compound, symmetry, system, theory, energy of substitution [eV]
Ti2GaN, P63/mmc, "Au substituting for Ga, 1 in 8", HSE06 hybrid DFT, 0.4